- Mo2Ru3Al2Rh (Amm2): DFT (PBEsol) formation energy -0.23 eV per atom
- Ag3AlIn2Te6 (C2): SevenNet-0 (machine-learned potential) formation energy -0.34 eV per atom
- CsKPF6 (P3m1): DFT (PBEsol) formation energy -2.51 eV per atom
- Ti4Ru3Ag (Pmmm): DFT (r2SCAN) formation energy -0.53 eV per atom
- ordered In0.5Ga0.5Te (P3m1): r2SCAN+rVV10 formation energy -0.40 eV per atom
- YAlO3 (R-3c): hybrid DFT (HSE06) (remark: doubtful: it includes the strain energy of another functional's geometry) formation energy -3.50 eV per atom; vs experimental value: YAlO3 (perovskite, Pnma): formation enthalpy -1813.4 kJ/mol (298 K)
- ScPt2Al (P63/mmc): DFT (r2SCAN) formation energy -1.26 eV per atom
- CdPbPAs (I212121): DFT (PBEsol) formation energy 0.10 eV per atom
- SrLaAgAl (F-43m): hybrid DFT (HSE06) formation energy -0.25 eV per atom
- ZrVAg (P4/nmm): hybrid DFT (HSE06) formation energy 0.01 eV per atom
- BaPtGa2 (R-3m): PET-OMat-S (machine-learned potential) formation energy -0.66 eV per atom
- SrPbWO6 (P312): DFT (PBEsol) formation energy -1.98 eV per atom
- Ti3TaCN3 (P4/mmm): DFT (PBEsol) formation energy -1.56 eV per atom
- K2AgIrH6 (P-3m1): r2SCAN-L formation energy -0.34 eV per atom
- MgCd2Zn3Se6 (Pmm2): vdW-DF3-opt1 (remark: doubtful: it includes the strain energy of another functional's geometry) formation energy -0.72 eV per atom
- Ga5P3As2 (Cm): DFT (r2SCAN) formation energy -0.49 eV per atom
- KLiTe (P-6m2): WC formation energy -1.05 eV per atom
- Sr2Cu2Zn (Immm): rSCAN (remark: doubtful: it includes the strain energy of another functional's geometry) formation energy -0.09 eV per atom
- ordered Hg0.4Zn0.6S0.2Te0.8 (R3m): r2SCAN+rVV10+SOC formation energy -0.40 eV per atom
- Sc4NiIr3 (I4/mmm): r2SCAN+rVV10 (remark: doubtful: it includes the strain energy of another functional's geometry) formation energy -0.99 eV per atom
- BaSrZn2SiGa (P3m1): hybrid DFT (HSE06) formation energy -0.37 eV per atom
- Ti2LiAl3 (Cmmm): DFT (PBEsol) formation energy -0.31 eV per atom
- AlBNP (Pmc21): DFT (PBEsol) formation energy -0.63 eV per atom
- SrNiCuAl (R3m): hybrid DFT (HSE06) (remark: doubtful: it includes the strain energy of another functional's geometry) formation energy -0.29 eV per atom